When Fm-3m Al(111) on Cmcm NbB(111) is calculated with r2SCAN+rVV10, the interface separation energy is 3.28 J/m2, the shortest distance across the interface is 2.20 Å and the contact potential difference Φ(film) − Φ(substrate) is -0.0942 eV.

We ran r2SCAN+rVV10 on a MAX-phase Ti2GaN(0001)/rhombohedral KLaS2(0001) stack, lattice match 2 (remark: this method failed a lab check: work of separation) and found that its interface separation energy is 0.263 J/m2.

When a-ZrO2 with an Al3Zr overlayer is calculated with r2SCAN with HSE06 band edges (remark: a learned potential made the glass; doubtful), the p-type Schottky barrier is 4.18 eV.

When Y3SbO7 in #63 is calculated with r²SCAN, the net magnetic moment μ is 0.00 μB/atom.

We ran r2SCAN+rVV10 on a bilayer with BiOCl on top of HfNI and found that its areal binding energy is 13.2 meV/Å^2, its van der Waals gap is 3.49 Å and its interfacial dipole shift is -0.0151 eV.

When Fm-3m Rb2O(110) on P42/mnm SnO2(110) is calculated with r2SCAN+rVV10, the interface separation energy is 1.84 J/m2, the shortest distance across the interface is 2.01 Å and the interface dipole (ID) is -4.19 eV.

We ran a dielectric-dependent hybrid + spin-orbit coupling on the PbSnO3/LaScO3 interface, (001) orientation, at the in-plane lattice constant of PbSnO3 and found that its band offset VBM(first layer) − VBM(second layer) is 0.671 eV, its calculated band gap of the first layer is 3.00 eV and its calculated band gap of the second layer is 6.15 eV.

We ran dielectric-dependent PBE0 on the a-Mg0.7Ta0.3O1.45/GaN interface (remark: a learned potential made the glass) and found that its calculated dielectric film band gap (E_g) is 6.24 eV.

We ran r2SCAN+rVV10 with HSE06 band edges on I4/mmm Hf3Te2(001) on P-4m2 Ga2AsP(001) [zincblende (100)] (remark: this method failed a lab check: a barrier's change between two metals on one substrate) and found that its n-type Schottky barrier is 1.39 eV and its p-type Schottky barrier is 0.369 eV.

We ran r2SCAN+rVV10 on a MAX-phase Ti2GaN(0001)/face-centered cubic Rh(111) stack and found that its interface separation energy is 6.24 J/m2, its shortest distance across the interface is 2.34 Å and its contact potential difference Φ(film) − Φ(substrate) is -0.317 eV.

When L-Mg2NF(001) on cubic BaZrO3(100) is calculated with r2SCAN+rVV10 with HSE06 band edges, the band offset VBM(film) − VBM(substrate) is 1.00 eV and the band offset CBM(film) − CBM(substrate) is -0.00664 eV.

When Fm-3m Al(110) on P-3m1 Ti2O(01-11), fit 2 is calculated with r2SCAN+rVV10, the interface separation energy is 2.38 J/m2, the shortest distance across the interface is 2.29 Å and the contact potential difference Φ(film) − Φ(substrate) is 0.716 eV.

We ran r2SCAN+rVV10 on a cubic SrS(100)/orthorhombic LaOS(201) stack and found that its interface separation energy is 0.685 J/m2, its shortest distance across the interface is 2.41 Å and its interface dipole (ID) is -0.352 eV.

We ran r2SCAN with HSE06 band edges on MoN deposited on GaSb(001) (remark: this method failed a lab check: a barrier's change between two contacts on one III–V crystal; this method failed a lab check: a barrier's change between two nitrides or other such compounds on Si or Ge) and found that its n-type Schottky barrier is 0.390 eV and its p-type Schottky barrier is 0.148 eV.

When cubic SrTe(100) on cubic Ge(111) is calculated with r2SCAN+rVV10 with HSE06 band edges, the band offset VBM(film) − VBM(substrate) is -1.70 eV and the band offset CBM(film) − CBM(substrate) is -0.172 eV.

We ran r2SCAN+rVV10 on a cubic Ti2C(110)/fcc Cu(110) stack and found that its interface separation energy is 4.12 J/m2, its shortest distance across the interface is 2.43 Å and its contact potential difference Φ(film) − Φ(substrate) is -0.909 eV.

When a monoclinic TiS3(001)/cubic Ge(111) stack is calculated with r2SCAN+rVV10, the interface separation energy is 0.744 J/m2, the shortest distance across the interface is 2.28 Å and the interface dipole (ID) is 0.857 eV.

When a fcc Cu(110)/cubic PbF2(110) stack, lattice match 3 is calculated with r2SCAN+rVV10, the shortest distance across the interface is 2.04 Å and the interface dipole (ID) is 1.00 eV.

We ran r2SCAN+rVV10 with HSE06 band edges on the cubic Laves phase PrMg2(100)/monoclinic AlNbO4(001) interface (remark: this method failed a lab check: a barrier's change between two metals on one substrate; 4f levels left out) and found that its n-type Schottky barrier is 0.308 eV and its p-type Schottky barrier is 4.81 eV.

When a bilayer with CdCl2 on top of PtSTe is calculated with r2SCAN+rVV10 with HSE06 band edges (remark: this method failed a lab check: barrier for holes), the band offset VBM(bottom layer) − VBM(top layer) is 3.97 eV.

We ran HSE06 with r2SCAN's spin-orbit shift on a bilayer with WTe2 on top of SnSe and found that its calculated band gap of the bottom layer is 1.51 eV and its calculated band gap of the top layer is 1.14 eV.

When an α-Ti3SiC2(0001)/trigonal La2O3(0001) stack is calculated with r2SCAN+rVV10 (remark: this method failed a lab check: work of separation), the interface separation energy is 2.27 J/m2.

When the tetragonal TiAl(001)/tetragonal CdSiAs2(110) interface is calculated with r2SCAN+rVV10 with HSE06 band edges (remark: this method failed a lab check: a barrier's change between two metals on one substrate), the n-type Schottky barrier is 0.615 eV and the p-type Schottky barrier is 0.838 eV.

When a cubic CdTe(110)/orthorhombic LaInO3(100) stack is calculated with r2SCAN+rVV10, the interface separation energy is 0.554 J/m2, the shortest distance across the interface is 2.17 Å and the interface dipole (ID) is 0.596 eV.